- an O vacancy with added 2 H near the interface of amorphous SiO2 on amorphous InGaZnO4, 1.6 Å into the amorphous SiO2 from interface 1: DFT (r2SCAN) (remark: one site in one model; the passivant doesn't stay bonded at the defect; includes a wider rearrangement of the stack; its depth differs with its charge; not checked against measurements) binding energy (positive if bound) relative to 2 separate atoms of interstitial H 4.1 Å into the amorphous SiO2 (Fermi level at the VBM of amorphous InGaZnO4) 1.26 eV
- monoclinic ZrO2(-111), hydroxylated (4.5 bridging OH per nm²), bis(ethylcyclopentadienyl)ruthenium adsorbed on a full inhibitor layer of acetylacetone (enol) (bound by Hacac + OH* → C5H7O2* + H2O; 3.0 per nm²), A = 1.33 nm² per cell: r²SCAN+rVV10 shortest distance from the molecule's H to an inhibitor's H 2.16 Å, height of the precursor's Ru above the undisturbed layer's top heavy atom 2.3 Å, net Bader charge of the adsorbed molecule 0.00 e
- RuAl(110) with 1.0 F per nm² on its terrace, etch step *AlF + *F → AlF2(g) (the Al is an adatom, and takes F from the terrace), 1.00 nm² cell: r²SCAN+rVV10 (remark: r2SCAN+rVV10's magnetism here may be an artefact) Al-F distance at the transition state (a bond that the reaction forms) 2.55 Å, Al-F distance at the transition state (a bond that the reaction breaks) 1.77 Å, Ru-F distance at the transition state (a bond that the reaction breaks, shorter of two) 2.72 Å, Ru-F distance at the transition state (a bond that the reaction breaks, longer of two) 2.74 Å, lower bound on the transition state's imaginary frequency 165 cm-1
- reaction Ru(PhEt)* → Ru* + PhEt* on Ru(10-11), PhEt: ethylbenzene: rev-vdW-DF2 (remark: close to its periodic image, so may depend on the cell's size; DFT didn't follow the whole path) Ru-C distance in the transition state (breaking bond) 3.22 Å, magnitude of the transition state's imaginary frequency (rigid slab) 65 cm-1, net Bader charge on the adsorbate in the transition state -0.52 e, zero-point correction to the forward barrier -0.11 eV
- Si_Ni at the NiAl(110)//Ru(0001) CSL interface, Γ = 1/0.93 atoms/nm², 8:15 interface supercell, twisted by 30°, Ru lattice strained -0.2% and -2.2%: RPBE (remark: the same calculation in r2SCAN missed its lab check; an idealized interface, with no sites tried inside the Ru; the conductor would break within itself first) Rice-Wang change in the work of separation per solute atom (negative if embrittling) (solute on the Ru fracture surface) 0.16 eV
- glassy InGaZnO4, O atom (bonded to 1 Ga and 2 Zn; 2.54 Å from the defect) at interstitial H (charge +1; as a hydroxyl; nearest metals Ga at 2.3 Å, In at 2.6 Å, Ga at 2.6 Å, Zn at 2.7 Å and Ga at 2.9 Å): DFT (r2SCAN) (remark: such values missed their lab check; a learned potential made the glass) quadrupole coupling C_Q of ¹⁷O 5.26 MHz, field-gradient asymmetry η 0.31
- the reaction SiH* → H* + Si* on Si-terminated CoSi2(111): harmonic transition-state theory on rev-vdW-DF2 (remark: this method missed its lab check on barriers) log10 of the forward rate constant in s⁻¹ (200 °C) 4.4, log10 of the forward rate constant in s⁻¹ (300 °C) 6.0, log10 of the forward rate constant in s⁻¹ (400 °C) 7.1, log10 of the backward rate constant in s⁻¹ (300 °C, per site at unit coverages) 5.9
- gaseous ZnMe(OH): PBE0-D3(BJ) Zn-C distance (centre to ligand) 1.905 Å, Zn-O distance (centre to ligand) 1.769 Å, intrinsic atomic orbital charge on the central Zn 1.28 e, Bader charge on the central Zn 0.99 e